rev-vdW-DF2 run on cyclo[CCCH2CHCHCHCH2CH]* on Rh(211) finished: smallest bond length between C of the adsorbate and Rh of the surface = 2.00 angstrom, length of the longest C-C bond within the adsorbed species = 1.53 angstrom